First-principles data

mBEEF predicts that SrSb$_{2}$HfO$_{6}$ [No. 146] (remark: doubtful) has a volume of 19 Å³/atom.

r2SCAN predicts that LiInAs [No. 164] has a volume of 23 Å³/atom.

PBEsol gives Rb$_{2}$CuAuC$_{4}$ [No. 47] a volume of 25 Å³/atom.

rMS-RPBEl predicts that Rb$_{2}$Li$_{2}$ThO$_{4}$ [No. 12] ((010)-plane biaxial strain: +1.5%) (remark: doubtful: the cell isn't fully relaxed) has a volume of 17 Å³/atom.

r²SCAN+D3(BJ) predicts that CdLa3O [Pm-3m] has a volume of 26 Å³/atom.

EAM (force field) predicts that MgTiPtCu [No. 216] has a volume of 17 Å³/atom.

r2SCAN predicts that Cd$_{2}$SnSiP$_{4}$ [No. 82] ((110)-plane biaxial strain: +2.4%) has a volume of 24 Å³/atom.

PBEsol gives Cs2AgRhH6 [P-3m1] a volume of 17 Å³/atom.